Computed values

Formula & Space group & System & observed & Method & Remark & Electron affinity [eV] \\
\hline
Pb5SnSe6 & Amm2 & sheet, 2 layers & - & LDA & doubtful & 3.50 \\
SnZnO2 & P-1, no. 2 & (001) surface plane, 4.4 Å film & - & HISS & - & 2.60 \\
ScTiTaO6 & P42nm, no. 102 & (100) surface plane, 9.4 Å film & - & LDA+U & - & 4.82 \\
Sn3Ge2S5Se5 & Cm, no. 8 & nanosheet, 2 layers & - & rVV10 & doubtful & 5.67 \\
BiF3 & Pnma & (100) surface, 6.5 Å film & - & AM05 & - & 2.78 \\
monoclinic Y2O3 & C2/m & (001) surface, 22.5 Å film & Y2O3 (Ia-3): electron affinity 1.84 eV & r²SCAN+rVV10 & - & 1.40 \\
ordered K0.8Na0.2At & R-3m, no. 166 & (11-20) surface plane, 7.5 Å film & - & r²SCAN & - & 1.97 \\
SrAgVTe3 & P21/m, no. 11 & (010) surface plane, 8.4 Å film & - & PBEsol & - & 4.10 \\
Cu2HfS2Se & C2/m, no. 12 & (001) surface plane, 13.3 Å film & - & vdW-DF3-opt2 & - & 4.10 \\
ScNbO4 & C2/m, no. 12 & (110) surface plane, 11.1 Å film & - & HSE06 & - & 2.91 \\
CaNbO4 & P-1 & (110) surface, 3.7 Å film & - & PBEsol & - & 3.20 \\
InSbS4 & P2/m & sheet, 2 layers & - & LDA & - & 6.22 \\
CeTi2O6 & P-31m, no. 162 & (11-20) surface plane, 7.6 Å film & - & HSE06 & - & 4.30 \\
WSTe & - & neutral W-on-Te antisite in a sheet, 48-atom cell & - & PBEsol & doubtful & 4.84 \\
Cd2ZnWO6 & P21/c & (010) surface, 5.5 Å film & - & PBEsol & - & 4.33 \\
PbSnO3 & R-3c, no. 167 & (11-20) surface plane, 11.6 Å film & - & PBEsol & - & 4.53 \\
BaYNO & Pca21 & (110) surface, 10.9 Å film & - & HSE06 & - & 0.85 \\
PbSnSe2 & P4/nmm & (100) surface, 8.5 Å film & - & mBEEF & - & 3.74 \\
PrAlH6 & R-3m, no. 166 & (11-20) surface plane, 12.6 Å film & - & HSE06 & - & 3.03 \\
GaSF & R3m, no. 160 & nanosheet, 1 layer & - & HISS & doubtful & 2.86 \\
ordered AgTe0.5S0.5 & Cmc21, no. 36 & (110) surface plane, 4.1 Å film & - & sX-LDA & doubtful: this k-mesh is coarse for a metal & 3.74 \\
Li2ZrO3 & Cmmm, no. 65 & (010) surface plane, 14.2 Å film & - & vdW-DF-cx & - & 2.38 \\
InMnF3 & Ama2, no. 40 & (100) surface plane, 4.1 Å film & - & r²SCAN+rVV10 & not the ground state & 2.70 \\
Sb4STe5 & Cm & sheet, 1 layer & - & HSEsol & doubtful & 4.19 \\
ZrSn2PtSe8 & C2, no. 5 & nanosheet, 2 layers & - & r²SCAN+rVV10 & - & 5.07 \\
Tl2PtCl4Br2 & I4/mmm, no. 139 & (101) surface plane, 5.7 Å film & - & PBEsol & - & 4.99 \\
V2GeO6 & C2/m & (100) surface, 6.9 Å film & - & HSE06 & doubtful & 5.55 \\
ordered Cd0.6Zn0.4S & Imm2, no. 44 & (100) surface plane, 5.9 Å film & - & LDA & - & 3.94 \\
BeZnSe2 & Pmn21 & (100) surface, 9.5 Å film & - & HLE17 & - & 3.98 \\
SnPtO4 & C2/m, no. 12 & nanosheet, 2 layers & - & HSE06+D3 & - & 4.80 \\
CaTiF6 & C2/m, no. 12 & (100) surface plane, 12.3 Å film & - & SCAN+rVV10 & - & 4.51 \\
InGa4PAs4 & R3m, no. 160 & (11-20) surface plane, 4.0 Å film & - & r²SCAN & - & 3.60 \\